Computed values

α-cristobalite SiO2(101) surface with 4.9 single silanol groups/nm², reaction O-WF5* + Me2NNH2 → O-WF4(NHNMe2)* + HF (co-reactant's ligand exchange; following O-H* + WF6 → O-WF5* + HF; the grafted W is bonded to one O of the surface), 1.63 nm² surface cell
functional: r²SCAN+rVV10
remark: this method missed its lab check on barriers
activation barrier (from the adsorbed state): 0.92 eV
transition-state energy (relative to the separated reactants): -0.21 eV
reverse barrier (from the adsorbed products): 0.58 eV

H/Ge(111) at a coverage of one H on every top-layer Ge atom, etch step (*Ge)GeF3 + HF(g) + H2O(g) → *GeH + GeF4(g) + H2O(g) (HF breaking the last Ge-Ge back bond, with H2O as the proton's relay; once the site has reacted with 2 HF), 1.25 nm² supercell
functional: HSE06-D3(BJ)//r²SCAN+rVV10
remark: r2SCAN+rVV10 missed its lab check on barriers; a barrierless path may exist; a lower path may exist; other bonds change too
activation barrier (from the adsorbed state): 2.21 eV
transition-state energy (relative to the separated reactants): 1.35 eV

Si0.5Ge0.5(100) with Si–Ge heterodimers capped by OH at Si and H at Ge, on alternate sides of the row, etch step (*GeH)(*Si)2Si(OH) + HF(g) → (*Si)2SiF(OH) + *GeH2 (HF breaking the Si-Ge dimer bond), Si site with starting neighbours O 1.66 Å, Si 2.35 Å, Si 2.37 Å, Ge 2.47 Å, cell area 1.22 nm²
functional: ωB97M-V//r²SCAN+rVV10
remark: r2SCAN+rVV10 missed its lab check on barriers; one random arrangement of the alloy
activation barrier (from the adsorbed state): 1.72 eV
transition-state energy (relative to the separated reactants): 1.07 eV
reverse barrier: 2.68 eV

GaAs(111)B-2×2 free of foreign adsorbates, reaction H2S(g) → SH* + H* (dissociative adsorption) at two atoms of one trimer (bare As and bare As), surface cell area 1.66 nm²
functional: RPBE//r²SCAN+rVV10
remark: r2SCAN+rVV10 missed its lab check on barriers
activation barrier (from the adsorbed state): 1.61 eV
transition-state energy (relative to the separated reactants): 1.64 eV
overall barrier (largest rise from any state to a later one): 1.64 eV